At the GGA-PBEsol level, ordered InTe0.5S0.5 in Pmn21 shows a formation energy of -0.36 eV/atom.